Simulation summary

MgAg2GeTe4 [Pc, #7] by AMSET without the carriers' screening of phonons (r2SCAN's bands fitted to HSE06's, with spin-orbit coupling) -> mobility with 10¹⁹ electrons per cm³ at 900 K by AMSET 15 cm²/(V s)